Simulation summary

With DFT-r2SCAN, we obtain for Cl-doped Σ13 (431)[-111] symmetric tilt grain boundary in bcc Mo (substituting for Mo 1.4 Å from the boundary plane, one solute atom per 1.01 nm²) (remark: this method missed its lab check; the solute relaxes over 1 Å off that site) a solute binding energy relative to a substitutional site in bulk Mo, negative if bound of -1.49 eV.